At the PBE level, LiTlO2 in Pna21 shows a formation energy of -1.14 eV/atom. According to PBE, Ag2HgF12 in R-3 has a formation energy of -0.84 eV/atom. At the r2SCAN+D4 level, (HNO3)2(Cl2) in P-1 shows a formation energy of -0.40 eV/atom. According to HSE06, TlSbF6 in R-3m has a formation energy of -2.36 eV/atom. According to r2SCAN, LaTiSbO6 in P312 has a formation energy of -2.84 eV/atom. At the r2SCAN+rVV10 level, GdRu2Si2 in I4/mmm shows a formation energy of -0.94 eV/atom. According to r2SCAN+U+rVV10, MnTiI4 in R-3m has a formation energy of -0.93 eV/atom. According to r2SCAN, CeAs5 in P21/m has a formation energy of -0.54 eV/atom.